Computed values

HfZrO4 (space group Pc) was studied in r2SCAN, where its minimum nearest-neighbour distance equals 2.030 Å.
Bi4Ni3 (space group C2/m, monoclinic) was studied in PBEsol, where its minimum nearest-neighbour distance equals 2.661 Å.
NiCoGeSi (space group P21/m, monoclinic) was studied in PBE, where its minimum nearest-neighbour distance equals 2.292 Å.
potassium sulfhydrate (KHS) (space group P21/m, monoclinic) was studied in PBEsol, where its minimum nearest-neighbour distance equals 1.361 Å.
Within PBE, a (001)-oriented surface of magnesium metagermanate (MgGeO3) (space group C2/m, monoclinic) (17.8-Å-thick slab) (remark: doubtful) is found to have a minimum nearest-neighbour distance of 1.789 Å.
Within PBEsol, zinc tin trioxide (ZnSnO3) (space group C2/m, monoclinic) is found to have a minimum nearest-neighbour distance of 1.883 Å.
Within PBE, Zn4S2SeTe (space group Cm, monoclinic) is found to have a minimum nearest-neighbour distance of 2.356 Å.
SnHfO4 (space group P21/m, monoclinic) was studied in r2SCAN, where its minimum nearest-neighbour distance equals 2.012 Å.
VHfO4 (space group Pc, monoclinic) was studied in PBE, where its minimum nearest-neighbour distance equals 1.826 Å.
GaFeMnAs (space group P21, monoclinic) was studied in PBEsol, where its minimum nearest-neighbour distance equals 2.318 Å.
Pb5S4Se (space group C2/m, monoclinic) was studied in r2SCAN, where its minimum nearest-neighbour distance equals 2.971 Å.
Within LDA, VRuO4 (space group P21/c) is found to have a minimum nearest-neighbour distance of 1.900 Å.